DFT results

* CdTiTeO6 [P-31c]: r2SCAN VB1–VB2 splitting 0.14 eV
* CsK2CuO2 [I4/mmm]: r2SCAN VB1–VB2 splitting 0.00 eV
* SrSn2Cl6·5H2O [C2/c]: r2SCAN+rVV10 VB1–VB2 splitting 0.00 eV
* C16H12CdN6S4 [P21/c]: r2SCAN+rVV10 VB1–VB2 splitting 0.00 eV
* Dy2OS2 [Pnma]: r2SCAN VB1–VB2 splitting 0.06 eV
* delta-aluminum hydroxide: r2SCAN VB1–VB2 splitting 0.00 eV
* Tl2AgBiF6 [C2/m]: r2SCAN VB1–VB2 splitting 0.53 eV
* BaAg2SiO4 [I-42m]: r2SCAN VB1–VB2 splitting 1.05 eV
* C24H22I6S6 [P-1]: r2SCAN+rVV10 VB1–VB2 splitting 0.07 eV
* RbGeCl2F [P21/m]: r2SCAN+rVV10 VB1–VB2 splitting 0.00 eV
* C5H4N2O5Pb [P21/c]: r2SCAN+rVV10 VB1–VB2 splitting 0.00 eV
* CaCd5O6 [C2/m]: r2SCAN VB1–VB2 splitting 0.03 eV
* tetragonal SrTiO3 [I4/mcm]: r2SCAN VB1–VB2 splitting 0.00 eV
* C12H11N3O2 [P-1]: r2SCAN+rVV10 VB1–VB2 splitting 0.00 eV
* Tl2LaPrS4 [P2/m]: r2SCAN+rVV10 VB1–VB2 splitting 0.49 eV
* C11H12N2O3S [P-1]: r2SCAN+rVV10 VB1–VB2 splitting 0.00 eV
* Cs3TlHg2Br8 [P-3m1]: r2SCAN+rVV10 VB1–VB2 splitting 0.80 eV
* RbLuMgSe3 [Cmcm]: r2SCAN+rVV10 VB1–VB2 splitting 0.00 eV
* Cs7NaSi8 [Pa-3]: r2SCAN VB1–VB2 splitting 0.00 eV
* FrKSe5 [Cm]: r2SCAN+rVV10 VB1–VB2 splitting 0.29 eV
* Na2Sr3CeS6 [C2/m]: r2SCAN+rVV10 VB1–VB2 splitting 0.00 eV
* Fr2NaTlF6 [Fm-3m]: r2SCAN VB1–VB2 splitting 0.00 eV
* NdTmS3 [P21/m]: r2SCAN VB1–VB2 splitting 0.05 eV
* BaCa2MoO6 [R-3]: r2SCAN VB1–VB2 splitting 0.03 eV
* NH4CsBr2 [I41/amd]: r2SCAN VB1–VB2 splitting 0.00 eV
* BaGeS3 [P21/c]: r2SCAN+rVV10 VB1–VB2 splitting 0.08 eV
* crawfordite (Na3Sr(CO3)(PO4)): r2SCAN VB1–VB2 splitting 0.00 eV
* NaLi2Sc3S6 [C2/m]: r2SCAN VB1–VB2 splitting 0.00 eV
* TaSbO4 [Pc]: r2SCAN VB1–VB2 splitting 0.72 eV
* Ba3AlF9 [Pnma]: r2SCAN VB1–VB2 splitting 0.00 eV
* Cs2Ag2ZrS4 [P42/mcm]: r2SCAN+rVV10 VB1–VB2 splitting 0.00 eV
* Cs2Zn3Se4 [Ibam]: r2SCAN+rVV10 VB1–VB2 splitting 0.00 eV